Calculated properties

Nb₂O₅(100)/GeSb₂Te₄(0001) was studied in r2SCAN+rVV10 with HSE06 band edges, where its ΔEv (Nb₂O₅ relative to GeSb₂Te₄) equals -3.82 eV.
YCuS₂(100)/CaPtO₃(011) was studied in r2SCAN+rVV10 with HSE06 band edges, where its ΔEv (YCuS₂ relative to CaPtO₃) equals 1.18 eV and its ΔEc (YCuS₂ relative to CaPtO₃) equals 0.72 eV.
Within r2SCAN+rVV10 with HSE06 band edges, SrSb₂O₆(10-11)/NaHoS₂(0001) (remark: 4f levels left out) is found to have a ΔEv (SrSb₂O₆ relative to NaHoS₂) of -2.87 eV and a ΔEc (SrSb₂O₆ relative to NaHoS₂) of -1.12 eV.
Within r2SCAN+rVV10 with dielectric-dependent hybrid r2SCAN band edges, CuInSe₂(110)/AlInAs₂(100) [zincblende (110)] (remark: not checked against measurements) is found to have a ΔEv (CuInSe₂ relative to AlInAs₂) of -0.05 eV and a ΔEc (CuInSe₂ relative to AlInAs₂) of -0.86 eV.
Within r2SCAN+rVV10 with HSE06 band edges, HgCdTe₂(100) [zincblende (110)]/MgAl₂O₄(110) is found to have a ΔEv (HgCdTe₂ relative to MgAl₂O₄) of 3.03 eV and a ΔEc (HgCdTe₂ relative to MgAl₂O₄) of -3.80 eV.
Within r2SCAN+rVV10 with HSE06 band edges, CdZnTe₂(100) [zincblende (110)]/Zr₃GeO₈(101) is found to have a ΔEv (CdZnTe₂ relative to Zr₃GeO₈) of 3.13 eV and a ΔEc (CdZnTe₂ relative to Zr₃GeO₈) of -1.05 eV.
Within r2SCAN+rVV10, I-42d CuAlSe2(110) on F-43m AlP(110) is found to have a ΔEv (CuAlSe₂ relative to AlP) of 0.69 eV.
Within r2SCAN+rVV10 with HSE06 band edges, rhombohedral MoS₂(0001)/AgInSe₂(103) is found to have a ΔEv (MoS₂ relative to AgInSe₂) of 0.35 eV and a ΔEc (MoS₂ relative to AgInSe₂) of 0.88 eV.
ZnSe(110)/OsAl₂(001) was studied in r2SCAN+rVV10 with HSE06 band edges, where its ΔEv (ZnSe relative to OsAl₂) equals -0.69 eV and its ΔEc (ZnSe relative to OsAl₂) equals 0.62 eV.
Within r2SCAN+rVV10 with HSE06 band edges, InSe(0001) [P-6m2]/tetragonal PbTiO₃(100) is found to have a ΔEv (InSe relative to PbTiO₃) of 0.47 eV and a ΔEc (InSe relative to PbTiO₃) of -1.28 eV.
Within r2SCAN+rVV10, CuInTe₂(103)/CuGaTe₂(103), fit 2 (remark: not checked against measurements) is found to have a ΔEv (CuInTe₂ relative to CuGaTe₂) of -0.04 eV and a ΔEc (CuInTe₂ relative to CuGaTe₂) of -0.36 eV.
BaO(100)/AgGaTe₂(103) was studied in r2SCAN+rVV10 with HSE06 band edges, where its ΔEv (BaO relative to AgGaTe₂) equals -0.65 eV and its ΔEc (BaO relative to AgGaTe₂) equals 1.52 eV.
Within r2SCAN+rVV10, I-42d ZnSnSb2(110) on F-43m ZnTe(110) (remark: not checked against measurements) is found to have a ΔEv (ZnSnSb₂ relative to ZnTe) of 0.72 eV and a ΔEc (ZnSnSb₂ relative to ZnTe) of -0.80 eV.
Cu₂MgSiS₄(010)/RbHoSe₂(0001) was studied in r2SCAN+rVV10 with HSE06 band edges (remark: 4f levels left out), where its ΔEv (Cu₂MgSiS₄ relative to RbHoSe₂) equals -2.91 eV and its ΔEc (Cu₂MgSiS₄ relative to RbHoSe₂) equals -2.36 eV.
Within r2SCAN+rVV10 with HSE06 band edges, P3121 Se(10-10) on P63/mmc SrAgP(0001) is found to have a ΔEv (Se relative to SrAgP) of -0.38 eV and a ΔEc (Se relative to SrAgP) of 0.25 eV.
Within r2SCAN+rVV10 with HSE06 band edges, ZnSnSb₂(110)/ScNiBi(110) is found to have a ΔEv (ZnSnSb₂ relative to ScNiBi) of -0.44 eV and a ΔEc (ZnSnSb₂ relative to ScNiBi) of -0.28 eV.
I-42d MgSiAs2(101) on I-42d CdGeAs2(101), fit 2 was studied in r2SCAN+rVV10 with HSE06 band edges (remark: not checked against measurements), where its ΔEv (MgSiAs₂ relative to CdGeAs₂) equals -0.67 eV and its ΔEc (MgSiAs₂ relative to CdGeAs₂) equals 0.63 eV.
Within r2SCAN+rVV10 with HSE06 band edges, KTbS₂(10-14)/cubic CdSe(110) (remark: 4f levels left out) is found to have a ΔEv (KTbS₂ relative to CdSe) of -0.35 eV and a ΔEc (KTbS₂ relative to CdSe) of 1.40 eV.
Ba₂NF(10-14)/cubic PbTiO₃(100) was studied in r2SCAN+rVV10 with HSE06 band edges, where its ΔEv (Ba₂NF relative to PbTiO₃) equals 1.28 eV and its ΔEc (Ba₂NF relative to PbTiO₃) equals 0.41 eV.
Si₃Ge(112) [diamond structure (110)]/La₄O₄Se₃(110) was studied in r2SCAN+rVV10 with HSE06 band edges, where its ΔEv (Si₃Ge relative to La₄O₄Se₃) equals 1.48 eV and its ΔEc (Si₃Ge relative to La₄O₄Se₃) equals 0.08 eV.
CrN(100)/TlBr(110) was studied in r2SCAN+rVV10 with HSE06 band edges, where its ΔEv (CrN relative to TlBr) equals 0.99 eV and its ΔEc (CrN relative to TlBr) equals 0.76 eV.
Within r2SCAN+rVV10 with HSE06 band edges, P4/nmm SrHCl(001) on I-4 ZnIn2Se4(100) is found to have a ΔEv (SrHCl relative to ZnIn₂Se₄) of 0.00 eV and a ΔEc (SrHCl relative to ZnIn₂Se₄) of 3.22 eV.
Within r2SCAN+rVV10 with HSE06 band edges, GaP(111)B/GaAs(111)A, fit 3 (remark: not checked against measurements) is found to have a ΔEv (GaP relative to GaAs) of -0.53 eV and a ΔEc (GaP relative to GaAs) of 0.37 eV.
Within r2SCAN+rVV10 with HSE06 band edges, Cu₃VS₄(100)/KPrO₂(10-14) (remark: 4f levels left out) is found to have a ΔEv (Cu₃VS₄ relative to KPrO₂) of 0.65 eV and a ΔEc (Cu₃VS₄ relative to KPrO₂) of -2.37 eV.
Within r2SCAN+rVV10 with HSE06 band edges, Sr₂Ge(100)/ZnWO₄(010) is found to have a ΔEv (Sr₂Ge relative to ZnWO₄) of 3.95 eV and a ΔEc (Sr₂Ge relative to ZnWO₄) of 0.39 eV.
Within r2SCAN+rVV10 with HSE06 band edges, BaCO₃(100)/InSb(111)A is found to have a ΔEv (BaCO₃ relative to InSb) of -3.09 eV and a ΔEc (BaCO₃ relative to InSb) of 3.08 eV.
P4/nmm SnO(001) on Cmme Pb2OClF(010) was studied in r2SCAN+rVV10 with HSE06 band edges, where its ΔEv (SnO relative to Pb₂OClF) equals 2.76 eV and its ΔEc (SnO relative to Pb₂OClF) equals -0.33 eV.
FeAs₂(010)/hexagonal Si₃N₄(10-10) was studied in r2SCAN+rVV10 with HSE06 band edges, where its ΔEv (FeAs₂ relative to Si₃N₄) equals 0.70 eV and its ΔEc (FeAs₂ relative to Si₃N₄) equals -3.76 eV.
AgCd₂GaS₄(010)/TlErS₂(0001) was studied in r2SCAN+rVV10 with HSE06 band edges (remark: 4f levels left out), where its ΔEv (AgCd₂GaS₄ relative to TlErS₂) equals -1.29 eV and its ΔEc (AgCd₂GaS₄ relative to TlErS₂) equals -0.87 eV.
AlInAs₂(001) [zincblende (100)]/CdGeAs₂(100), fit 4 was studied in r2SCAN+rVV10 with dielectric-dependent hybrid r2SCAN band edges (remark: not checked against measurements), where its ΔEv (AlInAs₂ relative to CdGeAs₂) equals -0.32 eV and its ΔEc (AlInAs₂ relative to CdGeAs₂) equals 0.81 eV.
Within r2SCAN+rVV10 with HSE06 band edges, CdSiAs₂(110)/YN(100) is found to have a ΔEv (CdSiAs₂ relative to YN) of 0.59 eV and a ΔEc (CdSiAs₂ relative to YN) of 0.98 eV.
Within r2SCAN+rVV10 with HSE06 band edges, Fm-3m CaF2(111) on I41/amd YPO4(100) is found to have a ΔEv (CaF₂ relative to YPO₄) of -1.18 eV and a ΔEc (CaF₂ relative to YPO₄) of 0.44 eV.